[r²SCAN+rVV10 shifted to the HSE06 gap] CdH2SCl2 in Cmc21: refractive index along the a axis at 589 nm = 1.88, index of refraction for b-polarized light (589 nm) = 1.85, refractive index n in the crystallographic c direction at λ = 589 nm = 1.92